Simulation summary

We ran a mean-field microkinetic model on optB88-vdW//rev-vdW-DF2 (worse than guessing on published processes) on thermal ALD of nickel on Ni(111) from bis(ethylcyclopentadienyl)nickel(II), then N₂H₄ (doses: 10 Pa for 2 s then 100 Pa for 10 s, with 5 s purges) (remark: this model missed its lab check; the model has no sink for the precursor's carbon, so any that stays limits growth; no sign that the precursor is stable; saturation is unsure, as dense layers rebuild the surface) and found that its ALD process window, max. temperature (50–400 °C scanned) is 400 °C. When Ti-O bond breaking by H₃PO₄(aq) in TiO₂ modeled as a Ti(OH)F₂-OTi(OH)₃ cluster (explicit solvation by 3 further H2O, 1 mol dm⁻³ etchant, mechanism in which the metal first coordinates the new ligand) is calculated with PBE0-D3(BJ)/SMD//B3LYP-D4 (remark: this method missed its lab check; the change with temperature is unreliable; the metal has fewer neighbors than in many solids, so may react far more easily than its film; the metal may hold too few waters; ωB97M-V's barriers on metals are below measured ones; forms with a further bridge, which can be much lower, were left out), the log10 of the Eyring rate constant per bond (s⁻¹) at 80 °C and 1 M etchant is 5.0 and the log10 of the Eyring rate constant per bond (s⁻¹) at 160 °C and 1 M etchant is 6.4. When a single Ag adatom on bare α-quartz SiO2(0001), closed by siloxane bridges is calculated with HSE06+D3(BJ)//r2SCAN+rVV10 (remark: the same calculation in r2SCAN+rVV10 missed its lab check on metal adatoms), the energy change on adsorbing an isolated atom on the surface (negative if bound) is -0.259 eV. When a substitutional Ge impurity at the Si site in sinoite (Si₂N₂O) (total magnetization (μB): 1 for q = -1, 0 for q = -2) is calculated with DD-r2SCAN (remark: one charge is never the lowest (negative U); it has rearranged away from the named sites; the same atoms are lower as another defect), the ΔQ (-1/-2) is 10.28 amu^½ Å and the largest atom displacement on changing charge state, -1/-2 is 1.12 Å. We ran LAK on r2SCAN geometries on an O atom (bonded to 3 Ga at 1.86 to 1.90 Å) (the higher in coupling of 2 such) in a-Ga-Zn-O (cation ratio Ga:Zn = 2:1) (defect-free, melt-quenched sample 6) (remark: such values missed their lab check; a learned potential made the glass) and found that its ¹⁷O NMR quadrupolar coupling parameter C_Q is 5.85 MHz. When germanium interstitial in amorphous AlN (charge state +2, EF at midgap, averaged over the lowest-energy site of each cell) is calculated with PBEsol on r2SCAN geometries (remark: not checked against measurements; a learned potential made the glass), the solution energy with bulk germanium as the reference state is 1.80 eV and the E_sol (ref. free Ge atom) is -2.35 eV. When the reaction Mo(CH2CHCH2)Cp(CO)2* → Mo(CH2CCH2)Cp(CO)2* + H* on Mo(321) precovered with 1.8 (Cp) per nm² (supercell area of 1.67 nm²) is calculated with RPBE//rev-vdW-DF2 (remark: the clean surface was searched harder than the layer; it binds differently on the clean surface), the ETS(covered) − ETS(clean), both relative to the gas phase is 2.16 eV. When a substitutional Bi impurity at the Al site in alpha-AlF₃ (μi = μi(pure element) for every species) is calculated with r2SCAN with HSE06 band edges (remark: not checked against measurements), the formation energy with the Fermi level at midgap is 7.28 eV and the stable charge state q at midgap EF is 0.00 e. We ran r2SCAN on HSE06 geometries on the Mg–Mg complex (Mg_Si–Mg_Si) in 4H-SiC (P6₃mc) (4H polytype, charge 0, spin 2, on the hexagonal site of Si and the quasi-cubic site of Si, about C1 symmetry, nucleus: Mg with 4 C at 2.05 to 2.15 Å, part of the defect, 2.09 Å from the atom with the most spin) (remark: a state with opposed spins is lower; the ground state is unsure; the isotropic part lacks core polarization) and found that its isotropic hyperfine constant a(²⁵Mg) is 2.11 MHz and its anisotropic ²⁵Mg hyperfine coupling constant b (A∥ = a + 2b) is -0.62 MHz. We ran LAK on one Hf atom replacing Mo in the Mo(110)/a-Al₂O₃/Mo(110) structure with 6.2 added O per nm² (interface 1, electrode-side interfacial plane, coordination 6 Mo + 3 O, 8.9×10^13 cm^-2) (remark: one site in one model; not checked against measurements) and found that its formation energy at the electrode's Fermi level (against hcp Hf and bcc Mo) is -2.29 eV. When a Cl atom (bonded to Ta; accepting an H bond from N; one of 4 alike) of intact adsorbed TaCl5 on β-Si₃N₄(0001) slab terminated by 6.0 NH₂ and 6.0 NH per square nanometer of surface (areal coverage of 0.67 per square nanometer) is calculated with HSE06 ΔSCF on r2SCAN+rVV10 geometries (remark: not checked against measurements; a bond of the surface opens), the core-level Cl 2p3/2 binding-energy shift relative to Cl bonded to Ta in gaseous TaCl₅, a mean over 5 such atoms is -3.99 eV. When the aqueous cleavage of the Si-O bond of SiF3-OAl(OH)3⁻ (a cluster model of a silicate of Al) by HF with H3O⁺ (3 more waters included explicitly, 1 mol dm⁻³ etchant with its components already associated, proceeds associatively) is calculated with ωB97M-V/SMD//B3LYP-D4 (remark: this method missed its lab check; the metal has fewer neighbors than in many solids, so may react far more easily than its film; the metal may hold too few waters; forms with a further bridge, which can be much lower, were left out), the Gibbs free energy of activation ΔG‡ at 25 °C for the greatest climb from the reactants or any previously reached minimum is 41.5 kJ/mol and the log10 of the reaction rate per bond in 1/s from the Eyring equation at 25 °C with the preassociated etchant complex at 1 M is 5.5. When the reaction Mo(C6H6)* → Mo(cyclo[CCHCHCHCHCH])* + H* on Mo/Si-terminated tetragonal MoSi2(110) is calculated with rev-vdW-DF2 (remark: this method puts whole depositions too far uphill), the ΔE of reaction with adsorbates at infinite separation is 0.50 eV. When a hydroxyl's O at an O vacancy holding two H (charge +2) in a-In-Ga-O (cation ratio In:Ga = 1:5) is calculated with LAK ΔSCF on r2SCAN geometries (remark: a learned potential made the glass; without the cell's charged background, about 0.2 eV higher per unit of positive charge; some sites include a lasting rearrangement of the glass), the O 1s ⟨ΔEb⟩ over 9 sites (zero at the mean O binding energy of the film without defects) is 1.59 eV, the XPS binding-energy shift of O 1s from the oxygen average in the defect-free film (lowest value among 9 sites) is 0.91 eV and the shift in O 1s core-electron binding energy (ΔCEBE) from the O average of the film without defects, maximum of 9 sites is 2.16 eV. When La on Al's site next to Y on Al's site in α-Al2O3 (R-3c) (charge +1, spin 1/2, about C1 symmetry, nucleus: Y with 10 O at 2.02 to 3.06 Å, part of the defect, 2.51 Å from the atom with the most spin) is calculated with r2SCAN on HSE06 geometries, the Voronoi spin population of the atom is -0.006 electrons. We ran optB88-vdW on rev-vdW-DF2 geometries on an ordered monolayer of the phosphonic acid C6H2F5O3P (R-PO(OH)2 → RPO3H* + H*, R = pentafluorophenyl, H* on a surface anion) on adsorbate-free monoclinic ZrO₂(1̄11) surface (molecular coverage 2.25 nm⁻², 1 per periodic cell) (remark: not checked against measurements; protons moved, so the layer isn't quite the equation's product) and found that its monolayer formation energy per molecule from the uncoated substrate and the vapor (negative values favorable) is -3.92 eV. We ran RPBE on Zn at the Ir Σ3 (111)[11̄0] symmetric tilt GB (fcc) (solute coverage of one atom per 0.77 nm²) (remark: only its sign in r2SCAN was checked against measurements) and found that its Rice-Wang embrittlement energy per solute atom, signed negative for embrittlers and positive for cohesion enhancers, solute at its lowest-energy site on either fracture surface is -0.46 eV. We ran PBEsol on HSE06 geometries on a substitutional Os impurity at the Zn site in wurtzite ZnO (charge +1, spin 3/2, about Cs symmetry, nucleus: Zn with 4 O at 1.95 Å, 3.47 Å from the atom with the most spin, mean of 2 alike) (remark: the ground state is unsure; the isotropic part lacks core polarization) and found that its ⁶⁷Zn isotropic hyperfine interaction A_iso is 9.30 MHz and its axial hyperfine parameter b(⁶⁷Zn) (where A∥ = a + 2b) is 0.68 MHz. When a substitutional Ir impurity at the Ba site in rhombohedral TiBaO₃ is calculated with r2SCAN with HSE06 band edges (remark: a further charge may be stable), the highest thermodynamically stable charge state is 5 e and the lowest stable defect charge state is -1 e. When diffusion of the pair of substitutional S and a vacancy on Ni sites along the (011) twin boundary in MnP-type NiSi is calculated with r2SCAN meta-GGA (remark: not checked against measurements), the ΔEm ([011̄]) is 2.42 eV. When Ga on Si's site near the interface of Si3N4 on the polar faces of GaN (4.0 Å into the amorphous Si3N4 from interface 1, the Ga face, (0001), of GaN against Si3N4, at a site bonded to 4 N) is calculated with TASK (remark: one site in one model; shallow levels aren't counted; its rebonding leaves an atom further out short of a bond), the energetically favoured charge state with EF at the top of the GaN valence band is 1 e and the stable charge q at the GaN conduction-band edge Fermi level position is -1 e. We ran r2SCAN meta-GGA on an O atom (neighbours Ga at 1.77 Å (which has 3 O), Zn at 1.96 Å (4 O), In at 2.19 Å (5 O); 3.48 Å from the defect) at an O vacancy (charge +2; the missing O was bonded to 1 Ga and 2 Zn; nearest metals Zn at 2.2 Å, Ga at 2.7 Å, Zn at 2.8 Å, Zn at 3.0 Å and Ga at 3.5 Å) in amorphous InGaZnO4 (cooled at 3 K/ps) (remark: such values missed their lab check; a learned potential made the glass; includes a lasting rearrangement of the glass) and found that its ¹⁷O NMR quadrupolar coupling parameter C_Q is -4.27 MHz and its quadrupolar asymmetry is 0.46. We ran r2SCAN ΔSCF on a Zn atom (with a share of the trapped electrons; neighbours O at 1.95, 2.10 and 2.12 Å; nearest metal Zn at 2.51 Å; 2.79 Å from the defect) at interstitial H (charge -1; as a hydroxyl; nearest metals Zn at 2.4 Å, Zn at 2.4 Å, Zn at 2.5 Å, Ga at 2.6 Å and Zn at 2.8 Å) in a-Ga-Zn-O (cation ratio Ga:Zn = 1:5) (remark: not checked against measurements; a learned potential made the glass; metals trap two of the electrons, and in HSE06 such forms are almost never as stable as charge +1; without the cell's charged background, about 0.2 eV higher per unit of positive charge) and found that its zinc 2p core-level binding energy minus its mean value in the film without defects is 0.01 eV. We ran HSE06 at r2SCAN's lattice on the Ga–B complex (Gaᵢ–B_Ga) in wurtzite GaN (P6₃mc) (charge +1, Cs symmetry, local vibrational mode: the highest of 2, mainly a stretch of N-B) and found that its mode frequency (harmonic) is 1835 1/cm.